We ran DFT (PBEsol) on the V₄SiSe₈(001) surface (F4̄3m) (10.0 Å film) and found that its total magnetic moment per atom is 0.29 μ_B/atom.

When Ni₆Fe (R3̄) is calculated with DFT-LDA, the electronic density of states near the Fermi level (within about 0.2 eV) is 1.194 states/eV per atom, the electron spin polarization in an energy window around E_F is -72.80 % and the maximum spin magnetic moment on a single atom is 2.917 μ_B.